Simulation summary

At the PET-OMat-S+D3(BJ) (machine-learned potential) level, Hf3Zr2S6Se4 in P3m1 (at 1 GPa) shows a V/N of 22 Å³ per atom.

According to GGA-PBEsol, Mo2WRh5 in Amm2 has a bulk modulus B of 306 GPa.

According to QSGW, rhombohedral MgZrN2 (magnesium zirconium nitride) in R-3m, #166 (+2% biaxial strain in the (0001) plane) (remark: doubtful: the step to a band edge, which was taken from another method's bands, may not hold here) has a calculated band gap Eg of 2.4 eV.

At the LAK level, stannite Cu2HgSnS4 (remark: doubtful: it includes the strain energy of another functional's geometry) shows a formation enthalpy of -0.4 eV per atom.

At the r2SCAN+D3(BJ) level, monoclinic ordered Al0.25In0.75Te2 in C2/m, #12 (on the lattice of AlIn3Se8) shows an average nearest-neighbor distance of 2.758 Å and an average first-shell bond length around the Te site of 2.799 Å.

At the PET-OMat-S (machine-learned potential) level, rhombohedral Sc2ZnO4 (scandium zinc oxide) in R3m, #160 (at 4 GPa) shows a mean κ_lat (T = 300 K) of 6.949 W m-1 K-1, a lattice thermal conductivity perpendicular to the c axis at room temperature of 8.240 W m-1 K-1, a c-axis lattice thermal conductivity at room temperature of 4.368 W m-1 K-1 and a κl,avg (300 K, no isotope scattering) of 7.028 W m-1 K-1.

According to HISS+SOC, tetragonal intermetallic ZrHfAg in P4/nmm, #129 has a calculated band gap Eg of 0.0 eV.

According to GGA-PBEsol, orthorhombic Na2CuAs (sodium copper arsenide) in Cmcm, #63 (+2% uniaxial strain along [001]) has a V/N of 21 Å³ per atom.

According to PBE0, tetragonal ordered Mg0.25Cd0.25Hg0.5Se in I-42m, #121 (-1.6% uniaxial strain along [100]) has a calculated band gap Eg of 1.7 eV.

At the GGA-PBEsol level, orthorhombic Na2TiO3 (sodium titanium oxide) in Imm2, #44 shows a V/N of 12 Å³ per atom.

At the LDA level, monoclinic Pb3SnSe2S2 in C2/m, #12 shows a bulk modulus B of 62 GPa.

At the GGA-PBEsol level, orthorhombic intermetallic AgZrZn2 in Amm2, #38 (on the lattice of MgZrZn2) shows an average nearest-neighbor distance of 2.700 Å and a mean Ag-site bond distance (CN = 13) of 2.986 Å.

According to WC, TiCo5S6 in P-31m (remark: doubtful: it includes the strain energy of another functional's geometry) has a formation enthalpy of -0.6 eV per atom.

According to r²SCAN, rhombohedral RbAlC2O6 in R-3, #148 (on the lattice of KAlC2O6) has a calculated minimum direct energy gap of 5.349 eV.

According to r2SCAN+D3(BJ)-ATM, monoclinic BaSrBi2S5 (barium strontium bismuth sulfide) in Cm, #8 has a direction-averaged optical dielectric constant of 8.310 and a static refractive index n(0) averaged over directions of 2.883.

At the PET-OMat-S (machine-learned potential) level, rhombohedral KNbO3 (+0.5% biaxial strain in the (10-10) plane) shows a strain-induced change in total energy of -0.122 meV per atom and an average in-plane stress (tensile positive) of -0.018 GPa.